Calculated properties

[RPA@r2SCAN] Cr3MoC2 in Fmm2: formation energy referenced to the I4/mcm phases of Cr2C and Mo2C = 43.31 meV atom⁻¹